First-principles data

[r2SCAN meta-GGA] ZrB2 (P6/mmm, hexagonal), Sb_{i} diffusion: local magnetic moment on Sb in the transition state = 0 μ_B, relaxation volume ΔV_rel at the transition state = 37.8 Å^3, shortest Sb-B interatomic distance at the saddle point = 2.23 Å, shortest Sb-Zr interatomic distance at the saddle point = 2.62 Å